Calculated properties

Mg2Cd2Se3Te [C2], Sb substituting for Se (site 2 of 2), 1 in 12 by HSE06 (remark: doubtful) => theoretical widest gap in the density of states around EF 1.220 eV, total spin magnetic moment of the cell 1 μB, maximum local spin moment 0.433 μB